When the reaction O-SiF3* + H2O → O-SiF2(OH)* + HF (co-reactant's ligand exchange; following O-H* + SiF4 → O-SiF3* + HF; the grafted Si is bonded to one O of the surface) on (101) surface of α-cristobalite SiO2 with 4.9 Q³ silanols per nm² (1.63 nm² supercell) is calculated with transition-state theory on RPBE//r²SCAN+rVV10 (remark: r2SCAN+rVV10 missed its lab check on barriers; a higher saddle may lie on the way), the log10 of the rate constant (s⁻¹) for reaction from the adsorbed state at 300 °C is 2.1 and the log10 of the rate constant (s⁻¹) for reaction from the adsorbed state at 400 °C is 3.4.